First-principles data

Compound & Space group & System & Method & Remark & Result \\
\hline
CrRh3 & Pm-3m & Mo substituting for Cr, 1 in 8 & r²SCAN & - & energy of substitution -0.42 eV \\
monoclinic Ni3Pt4W2(100) slab & C2/m & 8.1 Å film & HSE06 & - & D(E) averaged from about 0.2 eV below to about 0.2 eV above E_F 0.443 states/eV per atom \\
triclinic ZnZr8N4 & P-1 & - & r²SCAN & - & a-axis lattice constant 3.292 Å; unit-cell edge length b 8.165 Å; lattice constant c 8.165 Å \\
cubic In3Se4 & P-43m & point defect Al_In, 16.7% Al & HSE06 & - & D(E) averaged from about 0.4 eV below to about 0.4 eV above E_F 0.269 states/eV per atom \\
VTaC2 & P3 & Mo substituting for Ta (site 3 of 3), 1 in 9 & PBEsol & - & energy of substitution 0.45 eV \\
monoclinic Cu2Co3 & Cm & - & r2SCAN+rVV10 & - & D(E) averaged from about 0.4 eV below to about 0.4 eV above E_F 0.749 states/eV per atom; near-E_F spin polarization -63.51 %; max. atomic spin moment m_s 1.960 μB \\
tetragonal PdLaMgSi2 & I-4m2 & neutral point defect Mg_Pd, 25-atom cell, from the pure elements & r²SCAN & - & formation energy 1.65 eV \\
trigonal ordered Mg0.125Zn0.875S0.875Se0.125 & P3m1 & - & PBEsol & - & computed largest gap near E_F 1.613 eV; computed HOMO-LUMO energy gap ΔE_HL 1.613 eV \\
monoclinic SnLa4PTe2 & P2/m & neutral point defect V_La (next to 2 P, 1 Sn and 3 Te), 32-atom cell & vdW-DF-cx & - & D(E) averaged from about 0.4 eV below to about 0.4 eV above E_F 0.308 states/eV per atom \\
tetragonal Ni4ZrP2(001) slab & P4_2/mnm & 5.3 Å film & r²SCAN & - & D(E) averaged from about 0.2 eV below to about 0.2 eV above E_F 0.783 states/eV per atom \\
orthorhombic Cd2GeAs4 & Pnma & - & HSE06 & doubtful: the k-points may have missed a band edge, or a crossing of bands & computed largest gap near E_F 0.826 eV; computed HOMO-LUMO energy gap ΔE_HL 0.826 eV \\
rhombohedral Ti2Hf3C2N3 & R-3m & neutral point defect V_C, 40-atom cell & r²SCAN & - & D(E) averaged from about 0.4 eV below to about 0.4 eV above E_F 0.310 states/eV per atom \\
HfNbSn & I4/mmm & (100) surface, 6.0 Å film & r²SCAN & - & workfunction 4.32 eV \\
rhombohedral Zn9Ca2Sr & R-3m & - & r²SCAN & - & E_form -0.27 eV per atom \\
tetragonal Sn2Mg6Ba & P4/mmm & point defect Ag_Mg (14-fold site), 1 in 24 & r²SCAN & - & D(E) averaged from about 0.4 eV below to about 0.4 eV above E_F 0.306 states/eV per atom \\
monoclinic Bi2ZnO4(010) slab & C2/m & 3.4 Å film & HSE06 & - & computed smallest valence-to-conduction band gap at the same k-point 3.557 eV \\